{"compound": "amorphous In-Ga-Zn oxide (In:Ga:Zn = 2:1:3)", "system": "O atom (bonded to 2 In and 1 Ga; 3.68 Å from the defect) at interstitial H (charge -1; as H on metal; nearest metals Zn at 1.6 Å, Zn at 1.9 Å, Zn at 2.8 Å, Zn at 3.0 Å and In at 3.1 Å)", "method": "DFT (r2SCAN)", "remark": "such values missed their lab check; a learned potential made the glass; the structure isn't a minimum in HSE06; usually not the lowest form at this charge", "¹⁷O QCC (C_Q) [MHz]": 4.58, "electric field gradient asymmetry parameter": 0.60}
{"compound": "SiI2(CH3)2(ads) → SiI2CH3(ads) + CH3(ads) on Mo(110)", "method": "optB88-vdW//rev-vdW-DF2", "remark": "not checked against measurements", "reaction energy relative to isolated adsorbed species, without coadsorbate interactions [eV]": -0.32}
{"compound": "MoO2Cl2 on the diamond (100) (2×1) reconstructed surface with each dimer atom capped by one H", "system": "0.99 intact molecules per nm²", "method": "r2SCAN+rVV10", "Q_Bader(adsorbate), net [e]": -0.03, "adsorption-induced vacuum level shift [eV]": 0.27}
{"compound": "surface decomposition of WO2F* to WO2* + F* on the Si termination of tetragonal-phase WSi2(112)", "method": "RPBE//rev-vdW-DF2", "activation energy (E_a) relative to the adsorbed reactant state [eV]": 0.67}
{"compound": "the reaction SiH2F* → SiHF* + H* on Si-terminated Mo3Si(110)", "method": "harmonic transition-state theory on optB88-vdW//rev-vdW-DF2", "remark": "the same calculation in rev-vdW-DF2 missed its lab check on barriers", "log10 of the rate constant of the forward reaction in s⁻¹ at 200 °C": 10.7, "log10 of the rate constant of the forward reaction in s⁻¹ at 300 °C": 11.2, "log10 of the rate constant of the forward reaction in s⁻¹ at 400 °C": 11.5}
{"compound": "Au adatom on a free-standing 1H-WS2 monolayer with two neighbouring V_S2 column vacancies, top and bottom S missing in each", "method": "RPBE on r2SCAN+rVV10 geometries", "remark": "not checked against measurements", "through-sheet diffusion barrier from where the atom lands [eV]": 3.49}
{"compound": "amorphous SiO2 with 4.1 OH/nm²", "system": "reaction [C4H7O2]* + HfCl4 → Cl* + [C4H7O2]HfCl3 at a full inhibitor layer of butanoic acid (bound by nPrCOOH + OH* → C4H7O2* + H2O; 3.4 per nm²), surface cell area 1.45 nm²", "method": "rev-vdW-DF2//r2SCAN+rVV10", "remark": "not checked against measurements; an unconfirmed saddle; one patch of a glass that a learned potential made; the slab has a lower form", "transition-state level, with the zero of energy at the separated reactants [eV]": 0.13, "activation energy E_a referenced to the adsorbed state [eV]": 1.50}
{"compound": "bare Rh(111) slab", "system": "F atom (bonded to C; one of 2 alike) of intact adsorbed CF2, coverage 1.01 × 10¹⁴ cm⁻²", "method": "RPBE ΔSCF on r2SCAN+rVV10 geometries", "remark": "its lab check passed, but had no case like this", "Fermi-referenced F 1s XPS binding energy calibrated to a single measured peak [eV]": 685.50}
{"compound": "η2-CuAl", "method": "DFT-PBEsol", "remark": "not checked against measurements", "total Fermi surface area, summed over both spins [Å⁻²]": 25.4, "⟨v_F⟩ [×10⁵ m/s]": 11.2, "Fermi-level DOS per atom [states/(eV atom)]": 0.203}
{"compound": "an isolated pair of neutral S and Mn atoms", "system": "lowest electronic state found, relative to the separate atoms", "method": "scalar-relativistic PBE0", "remark": "not checked against measurements", "interaction potential at an internuclear distance of 1.1 Å [eV]": 38.82, "interaction potential at an internuclear distance of 1.2 Å [eV]": 24.24, "interaction potential at an internuclear distance of 1.3 Å [eV]": 14.68, "interaction potential at an internuclear distance of 1.4 Å [eV]": 8.166, "interaction potential at an internuclear distance of 1.5 Å [eV]": 3.705, "interaction potential at an internuclear distance of 1.6 Å [eV]": 0.721}
{"compound": "gas-phase reaction ZrCp(NEt2)3 → ZrCp(NEt2)2 + NEt2", "method": "ωB97M-V//PBE0-D3(BJ)", "remark": "not checked against measurements", "bond dissociation enthalpy at 298 K [kJ/mol]": 339.4, "G(products) − G(reactants) at 298 K and 1 bar [kJ/mol]": 272, "G(products) − G(reactants) at 500 K and 1 bar [kJ/mol]": 227, "G(products) − G(reactants) at 700 K and 1 bar [kJ/mol]": 183}
{"compound": "fluorinated wz-ZnO(0001) (initially 5.6 μ-F/nm²) with 2.8 O/nm² replaced at 2 F per O", "system": "1.08 nm² supercell", "method": "r2SCAN+rVV10", "remark": "a rebuilt layer, which a real surface needn't reach; the polar slab has an unscreened field", "mean atoms-in-molecules (AIM) charge on added F attached to 4 Zn and sitting more than 0.6 Å below the highest of them [e]": -0.80, "average bond distance r(F–Zn) for added F located more than 0.6 Å below the topmost of its 4 bonded Zn [Å]": 2.192}